formula; symmetry; system; method; remark; result
Mn₂Ge; I4/mmm; Fe incorporated on the Mn sublattice (12-fold site), 12.5% Fe doping; PBEsol+DMFT; -; "largest long-lived d-shell local moment in the paramagnetic state 2.201 μB; instantaneous d-shell moment (maximum over sites) 2.798 μB"
Sr3MnN3; P63/m; (0001) surface, 13.0 Å film; PBEsol+DMFT; -; "largest long-lived d-shell local moment in the paramagnetic state 1.960 μB; instantaneous d-shell moment (maximum over sites) 2.426 μB"
CrZn4; -; (110) film, about 13 Å thick ({210} on the underlying cubic axes), with Cu for the outermost Zn; PBEsol+DMFT; -; "largest long-lived d-shell local moment in the paramagnetic state 3.839 μB; instantaneous d-shell moment (maximum over sites) 3.980 μB"
V2GaC; P63/mmc; As substituting for Ga, 1 in 8; PBEsol+DMFT; -; "largest long-lived d-shell local moment in the paramagnetic state 0.143 μB; instantaneous d-shell moment (maximum over sites) 1.797 μB"
Co₃Ni₈(100); C2/m; thickness t = 7.5 Å; PBEsol+DMFT; -; "largest long-lived d-shell local moment in the paramagnetic state 1.472 μB; instantaneous d-shell moment (maximum over sites) 1.824 μB; mass enhancement m*/m 3.135"
SrAgVTe₃; P2₁/m; -; PBEsol+DMFT; -; "largest long-lived d-shell local moment in the paramagnetic state 2.424 μB; instantaneous d-shell moment (maximum over sites) 2.773 μB"
TiBiSe2; P-6m2; (11-20) surface, 5.2 Å film; PBEsol+DMFT; -; "largest long-lived d-shell local moment in the paramagnetic state 0.164 μB; instantaneous d-shell moment (maximum over sites) 1.527 μB; mass enhancement m*/m 1.200"
TiMnSb; P4/nmm; -; PBEsol+DMFT; -; "largest long-lived d-shell local moment in the paramagnetic state 0.315 μB; instantaneous d-shell moment (maximum over sites) 1.966 μB; mass enhancement m*/m 1.375"
PdAu₃; P6₃/mmc; Co incorporated on the Pd sublattice, 1 of 6 replaced; PBEsol+DMFT; -; "largest long-lived d-shell local moment in the paramagnetic state 1.810 μB; instantaneous d-shell moment (maximum over sites) 1.903 μB"
HfVCo4; F-43m; Sc substituting for Hf, 1 in 4; PBEsol+DMFT; -; "largest long-lived d-shell local moment in the paramagnetic state 0.747 μB; instantaneous d-shell moment (maximum over sites) 2.102 μB"
Ti2Ir2Sn; P4/mbm; neutral Ti vacancy, 30-atom cell; PBEsol+DMFT; -; "largest long-lived d-shell local moment in the paramagnetic state 0.107 μB; instantaneous d-shell moment (maximum over sites) 1.570 μB"
Mn2GeBr6; C2/m; sheet, 1 layer; PBEsol+DMFT; -; "largest long-lived d-shell local moment in the paramagnetic state 4.870 μB; instantaneous d-shell moment (maximum over sites) 4.883 μB"
L21 TiCo₂Al; -; -; PBEsol+DMFT; -; "largest long-lived d-shell local moment in the paramagnetic state 0.361 μB; instantaneous d-shell moment (maximum over sites) 1.582 μB"
MgNiO3; Pnma; -; PBEsol+DMFT; -; "largest long-lived d-shell local moment in the paramagnetic state 0.000 μB; instantaneous d-shell moment (maximum over sites) 1.206 μB"
Hf4Cr2CN5; P-3m1; neutral Hf vacancy (next to 3 C and 3 N), 48-atom cell; PBEsol+DMFT; -; "largest long-lived d-shell local moment in the paramagnetic state 2.830 μB; instantaneous d-shell moment (maximum over sites) 3.086 μB"
ZrFe₄Al₈; I4/mmm; neutral Al-site vacancy (14-fold site), 26 atoms per supercell; PBEsol+DMFT; -; "largest long-lived d-shell local moment in the paramagnetic state 0.965 μB; instantaneous d-shell moment (maximum over sites) 1.919 μB"
InMnI₃(110); C2/m; thickness t = 8.5 Å; PBEsol+DMFT; not the ground state; "largest long-lived d-shell local moment in the paramagnetic state 4.843 μB; instantaneous d-shell moment (maximum over sites) 4.859 μB"
BeCu3Se2Te2; C2; -; PBEsol+DMFT; -; "largest long-lived d-shell local moment in the paramagnetic state 0.013 μB; instantaneous d-shell moment (maximum over sites) 0.402 μB; mass enhancement m*/m 1.006"
ordered Zr₀.₇₅Ti₀.₂₅Se₂; R3̄m; vanadium incorporated on the Zr sublattice, 1 of 6 replaced; PBEsol+DMFT; -; "largest long-lived d-shell local moment in the paramagnetic state 2.538 μB; instantaneous d-shell moment (maximum over sites) 2.918 μB"
HfNb₂AlC₂; P6₃/mmc; neutral Hf-site vacancy, 48 atoms per supercell; PBEsol+DMFT; -; "largest long-lived d-shell local moment in the paramagnetic state 0.064 μB; instantaneous d-shell moment (maximum over sites) 1.684 μB"
B2 CoFe; -; Sb incorporated on the Fe sublattice, 1 of 16 replaced; PBEsol+DMFT; -; "largest long-lived d-shell local moment in the paramagnetic state 2.383 μB; instantaneous d-shell moment (maximum over sites) 2.658 μB"
MnCo₂Sn; P4/mmm; neutral Co-on-Sn antisite defect, 32 atoms per supercell; PBEsol+DMFT; -; "largest long-lived d-shell local moment in the paramagnetic state 3.615 μB; instantaneous d-shell moment (maximum over sites) 3.752 μB"
LiSc₂RuO₆; P2₁/c; -; PBEsol+DMFT; not the ground state; "largest long-lived d-shell local moment in the paramagnetic state 2.346 μB; instantaneous d-shell moment (maximum over sites) 2.663 μB"
CoNi(001); C2/m; thickness t = 7.5 Å; PBEsol+DMFT; -; "largest long-lived d-shell local moment in the paramagnetic state 1.360 μB; instantaneous d-shell moment (maximum over sites) 1.779 μB; mass enhancement m*/m 3.026"
GdNi₂; Fd3̄m; -; PBEsol+DMFT; -; "largest long-lived d-shell local moment in the paramagnetic state 0.049 μB; instantaneous d-shell moment (maximum over sites) 1.025 μB"
Pd₈Au₂Te; C2/m; -; PBEsol+DMFT; -; "largest long-lived d-shell local moment in the paramagnetic state 0.029 μB; instantaneous d-shell moment (maximum over sites) 0.667 μB; mass enhancement m*/m 1.070"
MnFe₃; P4/mmm; -; PBEsol+DMFT; -; "largest long-lived d-shell local moment in the paramagnetic state 1.789 μB; instantaneous d-shell moment (maximum over sites) 2.594 μB"
Fe₅Ir(010); Cmmm; thickness t = 13.0 Å; PBEsol+DMFT; -; "largest long-lived d-shell local moment in the paramagnetic state 2.794 μB; instantaneous d-shell moment (maximum over sites) 2.944 μB"
Mo2InGaO8; C2; -; PBEsol+DMFT; -; "largest long-lived d-shell local moment in the paramagnetic state 0.815 μB; instantaneous d-shell moment (maximum over sites) 1.639 μB"
ordered Hf₂Ir₂CoNiAl₀.₅Ga₁.₅; Fmm2; -; PBEsol+DMFT; -; "largest long-lived d-shell local moment in the paramagnetic state 0.755 μB; instantaneous d-shell moment (maximum over sites) 1.555 μB; mass enhancement m*/m 1.902"
Mn3Sn; -; (10-10) film, about 9 Å thick, with Ge for the outermost Sn; PBEsol+DMFT; -; "largest long-lived d-shell local moment in the paramagnetic state 2.932 μB; instantaneous d-shell moment (maximum over sites) 3.255 μB"
MnCr₃Pt₁₂; Im3̄m; -; PBEsol+DMFT; -; "largest long-lived d-shell local moment in the paramagnetic state 3.906 μB; instantaneous d-shell moment (maximum over sites) 4.019 μB"